Calculated properties

1. CsNaSnBr6 (space group P312): r2SCAN+rVV10 basal-plane hole effective mass 15 m0, hole eff. mass (c direction) 25 m0
2. Cs3KNp2Te6 (space group C2/m): r2SCAN+rVV10 hole mass along the b-axis 2.4 m0, hole effective mass along a direction 19° from [101] 2.7 m0, hole effective mass along a direction 12° from [10−1] 7.3 m0
3. Na2NpHfN4 (space group P2/m): DFT-r2SCAN hole effective mass along a direction 15° from [10−1] 1.4 m0, hole effective mass along a direction 12° from [101] 3.3 m0, hole mass along the b-axis 4.2 m0
4. C13H12BrF3O2 (space group P21): r2SCAN+rVV10 hole mass along the b-axis 9.2 m0, hole effective mass at 6° from the a axis 25 m0
5. 3R-MoSeS (space group R3m): r2SCAN+rVV10 basal-plane hole effective mass 0.76 m0, hole eff. mass (c direction) 1.1 m0
6. BaYON (space group Pca21): DFT-r2SCAN hole eff. mass (c direction) 0.77 m0, effective mass of holes in the a direction 2.5 m0
7. ZnGe(PO4)2 (space group C2/m): DFT-r2SCAN hole mass along the b-axis 1.1 m0, hole effective mass along a direction 12° from [101] 1.6 m0, hole effective mass along a direction 2° from [10−1] 3.6 m0
8. wurtzite cobalt(II) oxide (space group P63mc): r2SCAN+U basal-plane hole effective mass 6.4 m0, hole eff. mass (c direction) 2.0 m0
9. HgCd2Te2Se (space group Cmc21): r2SCAN+rVV10 hole mass along the b-axis 0.53 m0, effective mass of holes in the a direction 0.94 m0, hole eff. mass (c direction) 1.2 m0
10. C18H20CuN2O4 (space group P-1): r2SCAN+rVV10 hole effective mass at 5° from the a axis 1.1 m0, effective hole mass along a direction 9 degrees from the crystallographic b axis 20 m0
11. Sr2SnI6 (space group C2/m): r2SCAN+rVV10 hole mass along the b-axis 0.96 m0, hole effective mass at 2 degrees from the direction perpendicular to the ab plane 1.4 m0, hole effective mass at 2° from the a axis 1.8 m0
12. C14H14Cl2CuN2 (space group P-1): r2SCAN+rVV10 hole effective mass along a direction 4° from [1−10] 1.7 m0, hole effective mass at 9 degrees from the direction perpendicular to the ab plane 20 m0, hole effective mass along a direction 14° from [110] 38 m0
13. TlGaUCl6 (space group P-31c): r2SCAN+U basal-plane hole effective mass 1.2 m0, hole eff. mass (c direction) 2.2 m0
14. LiS2 (space group P21/c): DFT-r2SCAN hole effective mass along a direction 4° from [10−1] 1.0 m0, hole mass along the b-axis 1.2 m0, hole effective mass along a direction 19° from [101] 4.2 m0
15. KZnAs (space group P63/mmc): r2SCAN+rVV10 basal-plane hole effective mass 0.27 m0, hole eff. mass (c direction) 5.3 m0
16. Mg2SnCl6 (space group P-31m): r2SCAN+rVV10 basal-plane hole effective mass 1.4 m0, hole eff. mass (c direction) 0.62 m0
17. YScBr3 (space group C2/m): r2SCAN+rVV10 hole mass along the b-axis 5.6 m0, hole effective mass at 4° from the normal to the bc plane 17 m0, mh at 4° to [001] 27 m0
18. sibirskite (CaBO2(OH)): DFT-r2SCAN hole effective mass along a direction 23° from [101] 1.7 m0, hole mass along the b-axis 4.3 m0, hole effective mass along a direction 21° from [10−1] 31 m0
19. U2H2I3Br (space group P3m1): r2SCAN+rVV10 basal-plane hole effective mass 6.4 m0
20. Ba4SrMo3O12 (space group Immm): r2SCAN+U hole mass along the b-axis 2.6 m0, hole eff. mass (c direction) 2.9 m0, effective mass of holes in the a direction 22 m0
21. ZrP2O6F2 (space group P-3m1): r2SCAN+rVV10 basal-plane hole effective mass 1.6 m0, hole eff. mass (c direction) 48 m0
22. Ac2H4Te (space group R-3m): DFT-r2SCAN basal-plane hole effective mass 0.94 m0, hole eff. mass (c direction) 1.5 m0
23. CeAc2UO8 (space group P2/m): DFT-r2SCAN hole effective mass along a direction 12° from [10−1] 0.78 m0, hole mass along the b-axis 2.2 m0, hole effective mass at 21° from the normal to the bc plane 2.4 m0
24. HfTe2S6 (space group C2/m): r2SCAN+rVV10 hole effective mass at 6 degrees from the direction perpendicular to the ab plane 0.20 m0, hole mass along the b-axis 0.95 m0, hole effective mass at 6° from the a axis 4.9 m0